Calculated properties

glassy Se70Ge20Sb10
functional: r2SCAN
remark: a learned potential made the glass
static relative permittivity εr: 11.3

glassy (ZrO2)0.71(Nb2O5)0.183(HfO2)0.107
functional: r2SCAN
remark: a learned potential made the glass
static relative permittivity εr: 24.8

glassy (SiO2)0.641(K2O)0.192(P2O5)0.09(GeO2)0.077
functional: r2SCAN
remark: a learned potential made the glass
static relative permittivity εr: 5.33

amorphous Sb40S32Te28
functional: r2SCAN
remark: a learned potential made the glass
static relative permittivity εr: 33.4